Calculated properties

formula	symmetry	case	functional	remark	result
reaction PhEt* → cyclo[C(CHCH3)CHCHCHCHCH]* + H* on Ru(0001)	-	PhEt: ethylbenzene	optB88-vdW//rev-vdW-DF2	not checked against measurements	surface reaction energy ΔE, each adsorbate in its own cell -0.54 eV
vacuum-separated ZrO₂ (101) slab containing 5 cation planes and constructed from the tetragonal structure (space group P42/nmc)	-	top and bottom surfaces each with 4 HF added per 45 Å², Miller indices of the 3.6 × 3.6 × 5.2 Å cell	LDA on r²SCAN+rVV10 geometries	not checked against measurements	surface energy (mean of both faces, relative to the crystal and free HF at 0 K) -1.1 J/m2; formation energy relative to monoclinic P21/c bulk and gas-phase HF at 0 K -268.8 meV per cation; energy of the uncleaved crystal above the bulk monoclinic phase (space group P21/c) 54.7 meV per cation; reaction energy per HF taken up by the bare film (negative if exothermic) -1.810 eV
the gas-phase reaction Sb(OMe)3 + NH3 → Sb(NH2)(OMe)2 + MeOH	-	-	r²SCAN-D4//PBE0-D3(BJ)	not checked against measurements; the barrier from the reactants' complex may be much higher	Δ‡H (one step, 298 K, from separated reactants) 35.8 kJ mol⁻¹
In-Zn-O in the amorphous phase (In:Zn at. ratio 1:3)	-	In atom (bonded to 6 O; 2.58 Å from the defect) at interstitial H (charge -1; as a hydroxyl; nearest metals Zn at 2.2 Å, Zn at 2.3 Å, In at 2.5 Å, In at 2.6 Å and In at 2.6 Å)	HSE06 on r²SCAN geometries	such values missed their lab check, which had only other elements; a learned potential made the glass; it may ionize in a larger cell; metals trap two of the electrons, and in HSE06 such forms are almost never as stable as charge +1; includes a lasting rearrangement of the glass	¹¹⁵In nuclear quadrupole coupling constant (C_Q) 158 MHz
hcp Ru(0001) / Zr-terminated CuAl2-type Zr2Si(110) junction	-	bottom-to-top order, 4:1 surface-cell match, maximum strain 1%, 27° twist between close-packed rows of successive crystals	r²SCAN	this method missed its lab check; an idealized interface	Wa for Zr₂Si over Ru 4.20 J/m2
α-quartz germanium dioxide	P3₁21, No. 152	point defect As(O)	DD-RSH-CAM	an unsure finite-size correction; the host's gap may be too wide; this method missed its lab check	(5+/4+) thermodynamic transition level above the valence band edge 2.98 eV; (5+/4+) thermodynamic transition level below the conduction band edge 5.68 eV
near-interfacial V_O defect containing 2 added H atoms, a-Al₂O₃ on a-InGaZnO₄	-	1.2 Å deep in a-Al₂O₃, measured from interface 1	HSE06	one site in one model; one charge is only metastable; the passivant doesn't stay bonded at the defect; includes a wider rearrangement of the stack; an unsure charge correction; its depth differs with its charge; this method missed its lab check	E(+4/+3) − EV, with EV of amorphous InGaZnO₄ 3.46 eV
iridium monosilicide (IrSi)	Pnma, No. 62	point defect V(Si)	r²SCAN	this method missed its lab check on diffusion in compounds; the perfect crystal would probably distort at 0 K; the crystal distorts easily, so it may depend on the cell; may not be converged with the cell's size	effective formation energy at 300 °C and exact stoichiometry 1.94 eV
initially bare GaAs(110), after adsorbing 2.2 HF per nm²	-	removal of one surface atom as GaF(g), 1.35 nm² cell	r²SCAN+rVV10	not checked against measurements; an upper bound	energy cost of removal at the easiest site found, with any ligands abstracted from the surface 2.85 eV
α-alumina	-	F(O)–Hᵢ pair, charge 0, atom: F with 3 Al at 1.76 to 2.16 Å and 1 O at 2.25 Å, part of the defect	r²SCAN	-	ground-state partial charge on fluorine from Bader analysis -0.93 e
fluorinated monoclinic HfO2(-111), with 18.3 F per nm²	-	reaction Hf(NH2)2* + F* + NH3(g) → Hf(NH2)3* + HF(g) at a top Hf atom (originally bonded to already come out onto the surface, 6.3 Å from its site, and has 6 F), in a rebuilt form of the surface, 1.31 nm² cell	r²SCAN+rVV10	not checked against measurements; the surface has many rebuilt forms, and lower ones may exist; the surface is metastable, as it has a lower form	ΔE_rxn for the ligand-uptake step 0.70 eV
Cl-atom loss on electron ionization of gaseous IrCl₃(NH₂) (products: IrCl₂(NH₂)⁺ + Cl + 2 e⁻)	-	-	r²SCAN-D4//ωB97X-D3(BJ)	not checked against measurements	thermodynamic threshold energy at 0 K 10.96 eV
removal of one fluorine atom from an isolated SbFCl molecule to leave SbCl	-	-	ωB97M-V//ωB97X-D3(BJ)	not checked against measurements	BDE at 0 K 4.35 eV
single gas-phase pair of neutral Mo and Te atoms	-	most stable electronic state found, E = 0 for the dissociated atoms	scalar-relativistic r²SCAN	not checked against measurements	V(r = 2.4 Å) -2.454 eV
Mo native oxide, modeled as a-MoO₃ with 4.1 OH/nm²	-	reaction O-H* + Hf(MeCp)2Me(OMe) → O-Hf(MeCp)2Me* + MeOH (Hf(MeCp)2Me(OMe) = methoxo(methyl)bis(methylcyclopentadienyl)hafnium), surface cell area 1.46 nm², p = 10 Pa	transition-state theory on optB88-vdW//r²SCAN+rVV10	r2SCAN+rVV10 missed its lab check on sticking probabilities; a lower, reacted state exists; an electron probably moves on adsorption; an upper limit; from a constrained structure, not a true saddle; one patch of a glass that a learned potential made; with estimated vibrations	activation energy for reaction out of the adsorbed state from the Arrhenius equation at 250 °C 0.20 eV; lg(k/s⁻¹) for the reaction starting from the adsorbed state, 250 °C 9.2
ZrSiO₄ with an amorphous structure	-	reaction Si-O + H2O → Si-OH + H-O of one molecule with one Si-O bond, at a representative 1.58 Å Si–O bond, attacked Si coordinated by 4 O, leaving O by 1 Si and 1 Zr, Si–O–Zr angle 140°	PBE0-D3(BJ) on r²SCAN+rVV10 geometries	barely checked against measurements; a learned potential made the glass; other bonds change too; probably about 0.2 eV too low, to judge by coupled cluster on molecules; the search is unsure in glasses with a metal; includes the molecule's move from another atom, where it may react more easily; the attacked bond doesn't fully break	E_act with respect to the molecule's most favorable state next to the bond 2.19 eV
N on O's site in amorphous In-Ga-Zn oxide (In:Ga:Zn = 3:1:1)	-	charge +1, as N bonded to an O, with O bonded to Zn at 2.02 Å, In at 2.17 Å, and N bonded to In at 2.14 Å, In at 2.20 Å, In at 2.22 Å	r²SCAN	a learned potential made the glass	O–N bond length 1.590 angstrom; wavenumber of the highest harmonic normal mode of the defect in a frozen host 698 cm^-1; net charge on that O (Bader partitioning) -0.89 e; net charge on that N (Bader partitioning) -0.93 e
gaseous Cu(allyl)⁻	-	doublet, rearranged, anion of: (allyl)copper	ωB97X-D3(BJ)	-	Hirshfeld charge of the copper atom -0.38 e; Cu Hirshfeld spin population 0.86
In-Ga-O in the amorphous phase (In:Ga at. ratio 2:1)	-	O atom (neighbours Ga at 1.86 Å (which has 3 O), In at 2.09 Å (6 O), In at 2.29 Å (5 O), In at 2.37 Å (6 O); 2.78 Å from the defect) at an O vacancy (charge +1; the missing O was bonded to 1 In and 2 Ga; nearest metals Ga at 1.8 Å, Ga at 2.1 Å, In at 2.3 Å, In at 3.1 Å and In at 3.5 Å)	HSE06 on r²SCAN geometries	not checked against measurements; a learned potential made the glass; it may ionize in a larger cell; this form is never the stable one in HSE06	isotropic ¹⁷O hyperfine constant a_iso -49.6 MHz; smallest-magnitude principal component of the oxygen-17 hyperfine interaction -38.1 MHz; oxygen-17 principal hyperfine parameter A of intermediate magnitude -38.6 MHz; oxygen-17 principal hyperfine parameter A of largest magnitude -72.0 MHz
gas-phase dissociative ionization e⁻ + AlCl2(OPh) → AlCl(OPh) + Cl⁺ + 2 e⁻	-	-	ωB97M-V//ωB97X-D3(BJ)	not checked against measurements	thermodynamic threshold energy at 0 K 18.08 eV
heterogeneous reaction Rh(CH₂CHCH₂)(CO)₂(gas) + 4 O₂(gas) → Rh(solid) + 5 CO₂(gas) + 5/2 H₂(gas)	-	-	rev-vdW-DF2	this method missed its lab check, putting depositions too far uphill	ΔEel for the reaction -17.16 eV; reaction free energy at 200 °C with each gas at 1 bar -18.48 eV; reaction free energy at 300 °C with each gas at 1 bar -18.69 eV; reaction free energy at 400 °C with each gas at 1 bar -18.91 eV
amorphous In-Ga-Zn oxide (In:Ga:Zn = 1:4:1)	-	In atom (neighbours O at 2.08, 2.21, 2.25, 2.27 and 2.30 Å; nearest metal Ga at 2.76 Å; 2.13 Å from the defect) with the most spin in its sphere at an O vacancy (charge +1; the missing O was bonded to 1 In, 2 Ga and 1 Zn; nearest metals In at 2.1 Å, Ga at 2.4 Å, Zn at 2.6 Å, Ga at 2.8 Å and Zn at 3.2 Å)	r²SCAN	a learned potential made the glass; this form is never the stable one in HSE06	s-orbital spin population in the atom's PAW sphere 0.116 electrons; p component of the local spin magnetization in the PAW sphere 0.079 electrons; on-site d spin population (PAW sphere) 0.009 electrons
substrate-free Hf₀.₅Zr₀.₅O₂ film with a thickness of 5 cation layers, cut parallel to the (111) plane of the polar Pca21 crystal	-	polar axis along c, alternating Hf and Zr planes, 1 H₂O adsorbed per 45 Å² surface cell on each side	one-shot HSE06 on r²SCAN+rVV10 orbitals and geometries	this method missed its lab check; sensitive to the arrangement of H; the k-mesh can miss a band edge	bulk-referenced IP on the positive side of the polarization 7.16 eV; ionization energy from the bulk VBM at the negative polar surface 8.90 eV
dried non-crystalline SiO₂ featuring exposed, strained Si sites and free OH groups at an areal density of 1.4 nm⁻²	-	reaction RuO4 → RuO3* + O* (opening one of the surface's Si-O bonds), in-plane cell area 1.45 nm²	r²SCAN+rVV10	an unconfirmed saddle; one patch of a glass that a learned potential made; the slab has a lower form	Ru–O separation at the saddle point for the bond that forms 1.88 angstrom; O–Si separation at the saddle point for the bond that forms 1.61 angstrom; Ru–O separation at the saddle point for the bond that breaks 2.34 angstrom; O–Si separation at the saddle point for the bond that breaks 3.04 angstrom; lower bound on the imaginary frequency along the reaction coordinate at the transition state 60 cm^-1
initially clean rutile SnO₂(110) with 1.6 adsorbed HCl molecules per nm²	-	1.29 nm² slab cell	r²SCAN+rVV10	from a provisional projection; sensitive to the slab's thickness	pre-modification mean ICOHP of the back bonds to O that survive, at surface Sn that becomes bonded to 1 added Cl -5.00 eV; final-state average ICOHP of the unbroken back bonds to O of surface Sn atoms having 1 added Cl neighbours -4.40 eV
gas-phase dissociative ionization e⁻ + MgH(NHMe) → MgH + NHMe⁺ (rearranged) + 2 e⁻	-	-	ωB97M-V//ωB97X-D3(BJ)	not checked against measurements	thermodynamic threshold energy at 0 K 9.19 eV
single gas-phase pair of neutral Nb and Hf atoms	-	lowest electronic state found, unrestricted calculation	scalar-relativistic CCSD(T)	less sure, as one determinant describes the pair poorly; unlike r2SCAN's	number of spin-up minus spin-down electrons with the atoms 1.8 Å apart 3
H-atom loss on electron ionization of gaseous Mo(O)H₂ (products: Mo(O)H⁺ + H + 2 e⁻)	-	-	r²SCAN-D4//ωB97X-D3(BJ)	not checked against measurements	thermodynamic threshold energy at 0 K 10.91 eV
single Hf_Si defect 6.1 Å beneath the Si-terminated CoSi₂(111) surface	-	-	rev-vdW-DF2	-	height of the hafnium atom over the uppermost atoms of the pristine surface -6.06 angstrom; off-centre displacement of the hafnium atom 0.03 angstrom; shortest Hf–Co distance 2.42 angstrom; shortest Hf–Si distance 2.76 angstrom; Hf Bader charge 1.37 e; Δr_max (host atoms) 0.23 angstrom
a-Si₃N₄ with an areal density of 4.3 per nm² for NH₂ and 4.3 per nm² for NH	-	reaction [C3H4F3S]* + MoO2Cl2 → Cl* + [C3H4F3S]MoO2Cl at a full inhibitor layer of CF3C2H4SH (bound by CF3C2H4SH + NH2* → C3H4SF3* + NH3; 3.4 per nm²), less one molecule per cell,, in-plane cell area 1.16 nm²	HSE06-D3(BJ)//r²SCAN+rVV10	not checked against measurements; a higher saddle may lie on the way; a lower path may exist; an unconfirmed saddle; its edge-sharing tetrahedra may be unusually reactive; one patch of a glass that a learned potential made; the reference layer relaxed to a lower form; the slab has a lower form	transition-state energy relative to the separated reactants 0.53 eV; activation barrier from the adsorbed state 1.44 eV
the gas-phase dissociative ionization e⁻ + EtCOMe → CH3CO⁺ + C2H5 + 2 e⁻	-	parent molecule: 2-butanone	ωB97M-V//ωB97X-D3(BJ)	-	thermodynamic threshold energy at 0 K 10.44 eV
the reaction CH3O* → HCHO* + H* on Al/Sc-terminated Al3Sc(111)	-	-	optB88-vdW//rev-vdW-DF2	the same calculation in rev-vdW-DF2 missed its lab check	reaction barrier measured from the adsorbed reactant 1.30 eV